Calculated properties

## (101) surface of α-cristobalite SiO2 with a single-silanol density of 4.9 nm⁻², O atom (in C4H10GaO3; bonded to 2 O) of the adsorbed product of the step O-GaEt2* + O3 → O-GaEt(CH2CH2-OOOH)* (earlier: GaEt3 binds at O-H and loses Et as C2H6), adsorbate coverage of 0.61 per nm²
r²SCAN+rVV10 results
remark: the product may have lower forms
minimum O–O bond length: 1.43 Å
maximum O–O bond length: 1.44 Å
height above the topmost non-hydrogen atom of the adsorbate-free surface: 2.3 Å